With hybrid DFT (HSE06), we obtain for ordered V<sub>2</sub>Mo<sub>0.5</sub>W<sub>0.5</sub>Ni in #65 a volume of 13.0 Å³/atom.
With DFT (LDA), we obtain for a (100)-oriented surface of W<sub>2</sub>Ti in #139 (t<sub>film</sub> = 11.0 Å) a density of states within about 0.2 eV of the Fermi level of 1.042 states/eV per atom.
With r²SCAN+D3(BJ), we obtain for a (100)-oriented surface of Pt<sub>2</sub>IrMo<sub>3</sub> in #10 (t<sub>film</sub> = 14.6 Å) a density of states within about 0.2 eV of the Fermi level of 0.664 states/eV per atom.
Calculations on Mn substituting for Ge in hexagonal-diamond Ge in P63/mmc (1 in 48) with hybrid DFT (HSE06) (remark: doubtful: the moment doesn't fit the electron count, so bands are partly filled on this k-mesh) yield a theoretical gap between filled and empty levels of 0.000 eV, a net spin moment of the cell of 3.5 μB and a largest spin moment on one atom of 3.936 μB.
Calculations on a Cl substitutional on Te (site 4 of 5) in ordered Hg<sub>0.6</sub>Zn<sub>0.4</sub>Te in #8 (substitution level 1/15) with DFT (r2SCAN) yield a lattice constant a of 8.016 Å, a lattice constant b of 4.484 Å, a lattice constant c of 18.86 Å, a mean distance from the doped site to its 4 nearest neighbours of 3.187 Å and a change in volume per atom of 2.791 %.
With PET-MAD-S 1.6 (machine-learned potential), we obtain for Nb<sub>6</sub>Ti<sub>2</sub>Zr in #12 (remark: without LO-TO splitting) a highest zone-center phonon frequency of 207 cm-1.
With r²SCAN+SOC, we obtain for Ba<sub>2</sub>GeNAs in #11 (remark: doubtful: the gap is so narrow that the bands may be inverted) a hole mass (harmonic mean over directions) of 0.966 m_e.
With HISS, we obtain for a (100)-oriented surface of Au<sub>3</sub>Rb<sub>5</sub>O<sub>2</sub> in #55 (t<sub>film</sub> = 7.3 Å) a theoretical smallest direct gap of 2.363 eV.
With HSE12s, we obtain for HgLiCsSe<sub>2</sub> in #119 a theoretical band gap of 1.86 eV.
With SevenNet-l3i5 (machine-learned potential), we obtain for a F substitutional on O in CdO in #225 (substitution level 1/16) a substitution energy of -1.04 eV.
Calculations on a (11-20)-oriented slab of YbKS<sub>2</sub> (thickness ≈ 8 Å, Cs substituted for the outermost K) with DFT-PBEsol (remark: 4f levels left out) yield an ionization energy of 4.19 eV.
With hybrid DFT (HSE06), we obtain for the (100) surface of CaAl4 in I4/mmm (8.6 Å film) (remark: doubtful) a density of states within about 0.2 eV of the Fermi level of 0.319 states/eV per atom.
With DFT-PBEsol, we obtain for a P substitutional on N in Y<sub>2</sub>CN<sub>2</sub>O<sub>2</sub> in #164 (substitution level 1/18) a theoretical widest gap near the Fermi level of 3.586 eV and a theoretical gap between filled and empty levels of 3.586 eV.
Calculations on a (010)-oriented surface of RhHfSi in #62 (t<sub>film</sub> = 7.8 Å) with r²SCAN+SOC yield a theoretical band gap of 0.00 eV.
Calculations on a Ni substitutional on Pt (11-fold site) in AlPt<sub>5</sub>Hf in #123 (substitution level 1/20) with hybrid DFT (HSE06) yield a density of states within about 0.4 eV of the Fermi level of 0.244 states/eV per atom.
With r²SCAN+D3(BJ), we obtain for a neutral Ga antisite on the As site (site 2 of 2) in ordered GaAs<sub>0.375</sub>Sb<sub>0.625</sub> in #38 (relative to the pure elements, supercell of 32 atoms) a formation energy of 1.73 eV.